DFT results

## ScCrH2 (space group Pmmm)
DFT (PBEsol) results
remark: without LO-TO splitting
top zone-centre optical mode: 1459 1/cm

## LaPbAlTiO6 (space group P4_2/mmc), -3% biaxial strain in the (001) plane
DFT (PBEsol) results
remark: doubtful
electron effective mass m*: 1.23 m_0